Simulation summary

We ran DFT (r2SCAN) on Co3InSnS2 (R-3m) and found that its bulk over shear modulus is 1.58, its longitudinal sound speed is 5.35 km/s, its transverse sound speed is 3.14 km/s, its mean sound speed is 3.48 km/s, its Debye temperature is 416 K and its minimum lattice thermal conductivity is 1.0 W/(m K).
When YScSi2 (#38) is calculated with DFT (r2SCAN) (remark: metallic, and in good metals electrons carry most of the heat), the bulk over shear modulus is 1.40, the longitudinal sound speed is 6.98 km/s, the transverse sound speed is 4.22 km/s, the mean sound speed is 4.67 km/s, the Debye temperature is 512 K and the minimum lattice thermal conductivity is 1.2 W/(m K).
We ran DFT (r2SCAN) on Ba2CuZn2 (#12) (remark: metallic, and in good metals electrons carry most of the heat) and found that its bulk over shear modulus is 3.23, its longitudinal sound speed is 2.65 km/s, its transverse sound speed is 1.24 km/s, its mean sound speed is 1.39 km/s, its Debye temperature is 133 K and its minimum lattice thermal conductivity is 0.29 W/(m K).
We ran r2SCAN+U on Ca2NbMoO6 (P21/c) and found that its bulk over shear modulus is 1.98, its longitudinal sound speed is 7.64 km/s, its transverse sound speed is 4.20 km/s, its mean sound speed is 4.68 km/s, its Debye temperature is 604 K and its minimum lattice thermal conductivity is 1.7 W/(m K).
When Mg2Ag4Zn (#65) is calculated with DFT (r2SCAN) (remark: metallic, and in good metals electrons carry most of the heat), the bulk over shear modulus is 2.73, the longitudinal sound speed is 3.99 km/s, the transverse sound speed is 1.98 km/s, the mean sound speed is 2.22 km/s, the Debye temperature is 250 K and the minimum lattice thermal conductivity is 0.63 W/(m K).
We ran DFT (r2SCAN) on Ca3Mg7Ag4 (#12) (remark: metallic, and in good metals electrons carry most of the heat) and found that its bulk over shear modulus is 3.12, its longitudinal sound speed is 4.11 km/s, its transverse sound speed is 1.95 km/s, its mean sound speed is 2.19 km/s, its Debye temperature is 227 K and its minimum lattice thermal conductivity is 0.54 W/(m K).
We ran r2SCAN+U on SrCeI4 (C2/c) and found that its bulk over shear modulus is 1.82, its longitudinal sound speed is 2.74 km/s, its transverse sound speed is 1.54 km/s, its mean sound speed is 1.72 km/s, its Debye temperature is 149 K and its minimum lattice thermal conductivity is 0.28 W/(m K).
We ran r2SCAN+rVV10 on Nd4Bi3 (#220) (remark: metallic, and in good metals electrons carry most of the heat) and found that its bulk over shear modulus is 1.87, its longitudinal sound speed is 3.35 km/s, its transverse sound speed is 1.87 km/s, its mean sound speed is 2.09 km/s, its Debye temperature is 196 K and its minimum lattice thermal conductivity is 0.39 W/(m K).
When Ti2NiAl3 (P63/mmc) is calculated with DFT (r2SCAN) (remark: metallic, and in good metals electrons carry most of the heat), the bulk over shear modulus is 1.31, the longitudinal sound speed is 7.81 km/s, the transverse sound speed is 4.80 km/s, the mean sound speed is 5.30 km/s, the Debye temperature is 642 K and the minimum lattice thermal conductivity is 1.6 W/(m K).
We ran r2SCAN+rVV10 on C7H6N2O8 (C2) and found that its bulk over shear modulus is 2.52, its longitudinal sound speed is 3.95 km/s, its transverse sound speed is 2.01 km/s, its mean sound speed is 2.25 km/s, its Debye temperature is 318 K and its minimum lattice thermal conductivity is 0.99 W/(m K).
We ran DFT (r2SCAN) on MgNiRhSb (#216) (remark: metallic, and in good metals electrons carry most of the heat) and found that its bulk over shear modulus is 4.23, its longitudinal sound speed is 4.74 km/s, its transverse sound speed is 2.01 km/s, its mean sound speed is 2.27 km/s, its Debye temperature is 273 K and its minimum lattice thermal conductivity is 0.80 W/(m K).
We ran DFT (r2SCAN) on HfNiIr (#194) (remark: metallic, and in good metals electrons carry most of the heat) and found that its bulk over shear modulus is 2.91, its longitudinal sound speed is 4.60 km/s, its transverse sound speed is 2.23 km/s, its mean sound speed is 2.51 km/s, its Debye temperature is 305 K and its minimum lattice thermal conductivity is 0.84 W/(m K).
When YScGe (#139) is calculated with DFT (r2SCAN) (remark: metallic, and in good metals electrons carry most of the heat), the bulk over shear modulus is 1.40, the longitudinal sound speed is 5.50 km/s, the transverse sound speed is 3.33 km/s, the mean sound speed is 3.68 km/s, the Debye temperature is 384 K and the minimum lattice thermal conductivity is 0.83 W/(m K).
We ran DFT (r2SCAN) on Zr2PdZn3 (#69) (remark: metallic, and in good metals electrons carry most of the heat) and found that its bulk over shear modulus is 2.51, its longitudinal sound speed is 4.75 km/s, its transverse sound speed is 2.43 km/s, its mean sound speed is 2.72 km/s, its Debye temperature is 317 K and its minimum lattice thermal conductivity is 0.82 W/(m K).
We ran DFT (r2SCAN) on Ti2PdSi2 (#127) (remark: metallic, and in good metals electrons carry most of the heat) and found that its bulk over shear modulus is 1.63, its longitudinal sound speed is 7.22 km/s, its transverse sound speed is 4.19 km/s, its mean sound speed is 4.65 km/s, its Debye temperature is 565 K and its minimum lattice thermal conductivity is 1.4 W/(m K).
We ran DFT (r2SCAN) on LaMgRuIn3 (#51) (remark: metallic, and in good metals electrons carry most of the heat) and found that its bulk over shear modulus is 2.00, its longitudinal sound speed is 3.99 km/s, its transverse sound speed is 2.19 km/s, its mean sound speed is 2.44 km/s, its Debye temperature is 256 K and its minimum lattice thermal conductivity is 0.58 W/(m K).
We ran r2SCAN+U on Y2NiPtO6 (#14) and found that its bulk over shear modulus is 2.64, its longitudinal sound speed is 6.11 km/s, its transverse sound speed is 3.07 km/s, its mean sound speed is 3.44 km/s, its Debye temperature is 454 K and its minimum lattice thermal conductivity is 1.3 W/(m K).
When ordered AgGa0.5Al0.5S2 (#82) is calculated with DFT (r2SCAN), the bulk over shear modulus is 3.42, the longitudinal sound speed is 4.74 km/s, the transverse sound speed is 2.18 km/s, the mean sound speed is 2.45 km/s, the Debye temperature is 263 K and the minimum lattice thermal conductivity is 0.66 W/(m K).
We ran DFT (r2SCAN) on Hf2ZrZn (#99) (remark: metallic, and in good metals electrons carry most of the heat) and found that its bulk over shear modulus is 2.11, its longitudinal sound speed is 4.13 km/s, its transverse sound speed is 2.23 km/s, its mean sound speed is 2.49 km/s, its Debye temperature is 270 K and its minimum lattice thermal conductivity is 0.64 W/(m K).
We ran r2SCAN+rVV10 on Y6ZnSb2 (P-62m) (remark: metallic, and in good metals electrons carry most of the heat) and found that its bulk over shear modulus is 1.66, its longitudinal sound speed is 4.50 km/s, its transverse sound speed is 2.60 km/s, its mean sound speed is 2.89 km/s, its Debye temperature is 284 K and its minimum lattice thermal conductivity is 0.59 W/(m K).
We ran DFT (r2SCAN) on Pd12Sn3Sb (#123) (remark: metallic, and in good metals electrons carry most of the heat) and found that its bulk over shear modulus is 2.77, its longitudinal sound speed is 4.65 km/s, its transverse sound speed is 2.29 km/s, its mean sound speed is 2.58 km/s, its Debye temperature is 304 K and its minimum lattice thermal conductivity is 0.81 W/(m K).
We ran r2SCAN+rVV10 on Y4Bi2PTe (#10) (remark: metallic, and in good metals electrons carry most of the heat) and found that its bulk over shear modulus is 1.59, its longitudinal sound speed is 4.32 km/s, its transverse sound speed is 2.52 km/s, its mean sound speed is 2.80 km/s, its Debye temperature is 273 K and its minimum lattice thermal conductivity is 0.56 W/(m K).
When Y2SnTe (#141) is calculated with r2SCAN+rVV10 (remark: metallic, and in good metals electrons carry most of the heat), the bulk over shear modulus is 1.64, the longitudinal sound speed is 4.30 km/s, the transverse sound speed is 2.49 km/s, the mean sound speed is 2.77 km/s, the Debye temperature is 266 K and the minimum lattice thermal conductivity is 0.54 W/(m K).
We ran DFT (r2SCAN) on LaRhP (#194) (remark: metallic, and in good metals electrons carry most of the heat) and found that its bulk over shear modulus is 3.32, its longitudinal sound speed is 4.80 km/s, its transverse sound speed is 2.23 km/s, its mean sound speed is 2.51 km/s, its Debye temperature is 272 K and its minimum lattice thermal conductivity is 0.68 W/(m K).
We ran DFT (r2SCAN) on V4AlSnC2 (P-6m2) (remark: metallic, and in good metals electrons carry most of the heat) and found that its bulk over shear modulus is 1.53, its longitudinal sound speed is 7.35 km/s, its transverse sound speed is 4.34 km/s, its mean sound speed is 4.81 km/s, its Debye temperature is 616 K and its minimum lattice thermal conductivity is 1.6 W/(m K).
When Cu2FeAlO4 (#164) is calculated with r2SCAN+U, the bulk over shear modulus is 2.57, the longitudinal sound speed is 7.01 km/s, the transverse sound speed is 3.55 km/s, the mean sound speed is 3.98 km/s, the Debye temperature is 538 K and the minimum lattice thermal conductivity is 1.6 W/(m K).
We ran DFT (r2SCAN) on RbLiCrO4 (#159) and found that its bulk over shear modulus is 2.20, its longitudinal sound speed is 4.16 km/s, its transverse sound speed is 2.22 km/s, its mean sound speed is 2.48 km/s, its Debye temperature is 291 K and its minimum lattice thermal conductivity is 0.74 W/(m K).
We ran DFT (r2SCAN) on Cr3Ni3Rh2 (#71) (remark: metallic, and in good metals electrons carry most of the heat) and found that its bulk over shear modulus is 1.72, its longitudinal sound speed is 5.95 km/s, its transverse sound speed is 3.40 km/s, its mean sound speed is 3.78 km/s, its Debye temperature is 487 K and its minimum lattice thermal conductivity is 1.3 W/(m K).
We ran DFT (r2SCAN) on YMg4Pt (Pmma) (remark: metallic, and in good metals electrons carry most of the heat) and found that its bulk over shear modulus is 1.83, its longitudinal sound speed is 4.56 km/s, its transverse sound speed is 2.56 km/s, its mean sound speed is 2.85 km/s, its Debye temperature is 302 K and its minimum lattice thermal conductivity is 0.68 W/(m K).
We ran DFT (r2SCAN) on Er(IO3)3 (P21/c) and found that its bulk over shear modulus is 0.99, its longitudinal sound speed is 3.01 km/s, its transverse sound speed is 1.97 km/s, its mean sound speed is 2.16 km/s, its Debye temperature is 260 K and its minimum lattice thermal conductivity is 0.63 W/(m K).
When PdIrSe4 (P2/m) is calculated with r2SCAN+rVV10 (remark: metallic, and in good metals electrons carry most of the heat), the bulk over shear modulus is 2.17, the longitudinal sound speed is 3.67 km/s, the transverse sound speed is 1.96 km/s, the mean sound speed is 2.19 km/s, the Debye temperature is 240 K and the minimum lattice thermal conductivity is 0.57 W/(m K).
When Hf2TiNi2Pt2As4 (#6) is calculated with DFT (r2SCAN) (remark: metallic, and in good metals electrons carry most of the heat), the bulk over shear modulus is 2.29, the longitudinal sound speed is 4.44 km/s, the transverse sound speed is 2.33 km/s, the mean sound speed is 2.61 km/s, the Debye temperature is 305 K and the minimum lattice thermal conductivity is 0.78 W/(m K).